Calculated properties

When CaCo2Te3O8Cl2 (P21/c) is calculated with r2SCAN+U+rVV10, the max. atomic moment is 2.59 μB, the saturation magnetic polarisation J_s is 0.00 T and the ferromagnetic stabilization energy relative to the lowest competing magnetic order is -3 meV per magnetic atom. When triclinic La₁₂Mo₁₁O₃₆ (P1, No. 1) is calculated with r2SCAN+U, the max. atomic moment is 1.64 μB, the saturation magnetic polarisation J_s is 0.00 T and the ferromagnetic stabilization energy relative to the lowest competing magnetic order is -82 meV per magnetic atom. We ran r2SCAN meta-GGA on Fe3Pt4Al (P4/mmm) and found that its max. atomic moment is 3.33 μB, its saturation magnetic polarisation J_s is 1.12 T, its Fermi-level spin polarization magnitude is 58 % and its ferromagnetic stabilization energy relative to the lowest competing magnetic order is 30 meV per magnetic atom. When trigonal Gd₆O(CO₃)₆(OH)₄ (P3, No. 143) is calculated with r2SCAN meta-GGA (remark: the magnetic order is undecided), the max. atomic moment is 6.89 μB and the saturation magnetic polarisation J_s is 0.40 T.